When the reaction MoOF4 → MoOF3* + F* at a full inhibitor layer of acetic acid (bound by AcOH + NH2* → C2H3O2* + NH3; 4.3 per nm²) on amorphous Si3N4 surface with 4.3 NH2 nm⁻² and 4.3 NH nm⁻² (at a gas pressure of 10 Pa, in a 1.16 nm² simulation cell) is calculated with transition-state theory on rev-vdW-DF2//r2SCAN+rVV10 (remark: not checked against measurements; from a constrained structure, not a true saddle; its edge-sharing tetrahedra may be unusually reactive; one patch of a glass that a learned potential made; the slab has a lower form; the true top may be higher; with estimated vibrations), the log k (base 10, k in s⁻¹) for the surface reaction from the adsorbed state at 400 °C is 2.6.

We ran transition-state theory on optB88-vdW//r2SCAN+rVV10 on the reaction Hf(NMe2)4 → C8H23HfN4* + H* (by C-H scission, on the surface's metal atoms; Hf(NMe2)4 = tetrakis(dimethylamido)hafnium) at a full inhibitor layer of butylphosphonic acid (bound by BuPO3H2 → PC4H10O3* + ½ H2; 5.6 per nm²), less one molecule per cell, on clean TiN(100) (at a gas pressure of 10 Pa, in a 1.78 nm² simulation cell) (remark: not checked against measurements; from a constrained structure, not a true saddle; with estimated vibrations) and found that its log k (base 10, k in s⁻¹) for the surface reaction from the adsorbed state at 250 °C is -27.3.

We ran transition-state theory on HSE06-D3(BJ)//r2SCAN+rVV10 on the reaction O-H* + HfCl4 → O-HfCl3* + HCl at a full inhibitor layer of butylphosphonic acid (bound by BuPO3H2 + OH* → PC4H10O3* + H2O; 3.4 per nm²), less one molecule per cell, on amorphous SiO2 surface bearing 4.1 OH groups per nm² (at a gas pressure of 10 Pa, in a 1.45 nm² simulation cell) (remark: not checked against measurements; one patch of a glass that a learned potential made; the slab has a lower form; with estimated vibrations) and found that its log k (base 10, k in s⁻¹) for the surface reaction from the adsorbed state at 250 °C is 1.4.

We ran transition-state theory on HSE06-D3(BJ)//r2SCAN+rVV10 on the reaction O-H* + HfCl4 → O-HfCl3* + HCl at a full inhibitor layer of aniline (bound by aniline + OH* → C6H6N* + H2O; 4.5 per nm²) on amorphous Al2O3 surface bearing 7.2 OH groups per nm² (at a gas pressure of 10 Pa, in a 1.11 nm² simulation cell) (remark: not checked against measurements; from a constrained structure, not a true saddle; one patch of a glass that a learned potential made; other bonds change too; the slab has a lower form; with estimated vibrations) and found that its log k (base 10, k in s⁻¹) for the surface reaction from the adsorbed state at 250 °C is -35.3.